First-principles data

## decomposition of surface-bound RhCl(PF3)2 to surface-bound Rh(PF3)2 and Cl on Rh(111) with 5.7 coadsorbed NH per nm², slab area 1.57 × 10⁻¹⁴ cm² per cell
harmonic transition-state theory on RPBE//rev-vdW-DF2 results
remark: may be too fast, as any rise to the separated fragments isn't counted
log10 of the forward rate constant in s⁻¹ (200 °C): 8.7
log10 of the forward rate constant in s⁻¹ (300 °C): 9.4
log10 of the forward rate constant in s⁻¹ (400 °C): 9.9
log10 of the reaction probability per collision from the gas (300 °C, if the layer doesn't block it): 0.0

## the reaction CHCC(C)CC* → CCCC* + CHC* on Ru(10-11)
harmonic transition-state theory on optB88-vdW//rev-vdW-DF2 results
remark: the same calculation in rev-vdW-DF2 missed its lab check on barriers
log10 of the forward rate constant in s⁻¹ (200 °C): 3.4
log10 of the forward rate constant in s⁻¹ (300 °C): 5.2
log10 of the forward rate constant in s⁻¹ (400 °C): 6.4
log10 of the backward rate constant in s⁻¹ (300 °C, per site at unit coverages): 1.6

## CH3Br(a) → CH3(a) + Br(a) on the Mo(110) facet
harmonic transition-state theory on r²SCAN+rVV10//rev-vdW-DF2 results
remark: the same calculation in rev-vdW-DF2 missed its lab check on barriers
log10 of the forward rate constant in s⁻¹ (200 °C): 9.4
log10 of the forward rate constant in s⁻¹ (300 °C): 10.0
log10 of the forward rate constant in s⁻¹ (400 °C): 10.5
log10 of the backward rate constant in s⁻¹ (300 °C, per site at unit coverages): -12.8
log10 of the reaction probability per collision from the gas (300 °C): 0.0

## the reaction Ni(tmeda)Cl2* + Si* → Ni(tmeda)Cl* + SiCl* on Ni/Si-terminated NiSi(111), tmeda: tetramethylethylenediamine
harmonic transition-state theory on rev-vdW-DF2 results
remark: this method missed its lab check on barriers; the surface itself rearranges; a much lower path may exist; only an estimate, as no saddle converged; further bonds break past the saddle
log10 of the forward rate constant in s⁻¹ (200 °C, per site at unit coverages): -2.7
log10 of the forward rate constant in s⁻¹ (300 °C, per site at unit coverages): 0.0
log10 of the forward rate constant in s⁻¹ (400 °C, per site at unit coverages): 1.9
log10 of the backward rate constant in s⁻¹ (300 °C, per site at unit coverages): -14.1

## bond scission in SiBr2Cl2* yielding SiBr2Cl* + Cl* on hexagonal MoSi2(10-11) terminated by Si atoms
harmonic transition-state theory on r²SCAN+rVV10//rev-vdW-DF2 results
remark: the same calculation in rev-vdW-DF2 missed its lab check on barriers
log10 of the forward rate constant in s⁻¹ (200 °C): 3.2
log10 of the forward rate constant in s⁻¹ (300 °C): 4.8
log10 of the forward rate constant in s⁻¹ (400 °C): 5.9
log10 of the reaction probability per collision from the gas (300 °C): -8.1

## the reaction CH3CHC(O)CHCCC* → CH2CHC(O)CHCCC* + H* on Ir(211)
harmonic transition-state theory on rev-vdW-DF2 results
remark: this method missed its lab check on barriers
log10 of the forward rate constant in s⁻¹ (200 °C): 8.1
log10 of the forward rate constant in s⁻¹ (300 °C): 8.9
log10 of the forward rate constant in s⁻¹ (400 °C): 9.4
log10 of the backward rate constant in s⁻¹ (300 °C, per site at unit coverages): 4.0

## elementary step SiHBr3* → SiHBr2* + Br* over the silicon-terminated (021) facet of C49-phase TiSi2 (axis convention a < c < b)
harmonic transition-state theory on r²SCAN+rVV10//rev-vdW-DF2 results
remark: the same calculation in rev-vdW-DF2 missed its lab check on barriers; the saddle is mainly another motion than the bond's breaking; further bonds break past the saddle
log10 of the forward rate constant in s⁻¹ (200 °C): 10.6
log10 of the forward rate constant in s⁻¹ (300 °C): 10.9
log10 of the forward rate constant in s⁻¹ (400 °C): 11.1
log10 of the backward rate constant in s⁻¹ (300 °C, per site at unit coverages): -2.4
log10 of the reaction probability per collision from the gas (300 °C): -2.6

## AlH(CH3)2Cl* → AlH(CH3)2* + Cl* on the Al-terminated Al3Ta(110) surface
harmonic transition-state theory on optB88-vdW//rev-vdW-DF2 results
remark: the same calculation in rev-vdW-DF2 missed its lab check on barriers
log10 of the forward rate constant in s⁻¹ (200 °C): 6.1
log10 of the forward rate constant in s⁻¹ (300 °C): 7.2
log10 of the forward rate constant in s⁻¹ (400 °C): 7.9
log10 of the backward rate constant in s⁻¹ (300 °C, per site at unit coverages): 7.9

## Ru(PF3)3* → Ru(PF3)2* + PF3* step on ruthenium/silicon-terminated CsCl-type RuSi(110)
harmonic transition-state theory on r²SCAN+rVV10//rev-vdW-DF2 results
remark: the same calculation in rev-vdW-DF2 missed its lab check on barriers
log10 of the forward rate constant in s⁻¹ (200 °C): 0.6
log10 of the forward rate constant in s⁻¹ (300 °C): 2.7
log10 of the forward rate constant in s⁻¹ (400 °C): 4.1
log10 of the backward rate constant in s⁻¹ (300 °C, per site at unit coverages): 3.8

## surface reaction IrI2* → IrI* + I* on the Si-terminated IrSi(011) surface (axes b < a < c)
harmonic transition-state theory on rev-vdW-DF2 results
remark: this method missed its lab check on barriers
log10 of the forward rate constant in s⁻¹ (200 °C): 9.2
log10 of the forward rate constant in s⁻¹ (300 °C): 9.8
log10 of the forward rate constant in s⁻¹ (400 °C): 10.1
log10 of the backward rate constant in s⁻¹ (300 °C, per site at unit coverages): 10.9